Simulation summary

formula, case, functional, remark, result
amorphous SiO2 with 4.1 Si-CH3 per nm², "etch step (*O)3Si(CH3) + HF(g) + NH3(g) → (*O)3SiF + CH4(g) + NH3(g) (HF replacing CH3, with NH3 as the proton's relay), at the Si that starts bonded to O at 1.62, O at 1.64, O at 1.67 and C at 1.85 Å, whose 1.85 Å bond breaks, 1.45 nm² cell", RPBE//r²SCAN+rVV10, not checked against measurements; one patch of a glass that a learned potential made; one site of one small amorphous model, co-adsorption energy of both molecules before reaction (negative if bound) -0.55 eV
"Si(111), with one H on each top Si atom", "etch step (*Si)2Si(OH)2 + H2O(g) + H2O(g) → (*Si)Si(OH)3 + *SiH + H2O(g) (H2O breaking the Si-Si back bond, with a second H2O as the proton's relay; once the site has reacted with 1 H2O), 1.15 nm² cell", RPBE//r²SCAN+rVV10, not checked against measurements, co-adsorption energy of both molecules before reaction (negative if bound) -0.45 eV
β-Si3N4(0001) with 6.0 F and 6.0 NH per nm², "etch step (*N)2(*NH)SiF + HF(g) + NH3(g) → (*N)2SiF2···*NH2 + NH3(g) (HF adding across the Si-N back bond (to *NH), with NH3 as the proton's relay), 1.50 nm² cell", r²SCAN+rVV10, not checked against measurements, "co-adsorption energy of both molecules before reaction (negative if bound) -1.29 eV; reaction energy (from the separated reactants to the separated products) 0.14 eV; reaction energy (from the separated reactants to the adsorbed products, before desorption) -0.37 eV; desorption energy of the gaseous product 0.51 eV"
"OH/H-terminated Si0.5Ge0.5(100) (OH on Si and H on Ge in each dimer, alternating sides of the row)", "etch step (*Ge)2(*GeH)Si(OH) + HF(g) + H2O(g) → (*Ge)2(*GeH)SiF + H2O(g) + H2O(g) (HF replacing OH, with H2O as the proton's relay), site: Si, initial bonds: O 1.66 Å, Ge 2.39 Å, Ge 2.39 Å, Ge 2.46 Å, bond broken: 1.66 Å, cell area: 1.22 nm²", HSE06-D3(BJ)//r²SCAN+rVV10 with a CCSD(T) cluster correction, not checked against measurements; one random arrangement of the alloy, "co-adsorption energy of both molecules before reaction (negative if bound) -1.09 eV; reaction energy (from the separated reactants to the separated products) -0.35 eV; reaction energy (from the separated reactants to the adsorbed products, before desorption) -1.09 eV; desorption energy of both gaseous products 0.74 eV"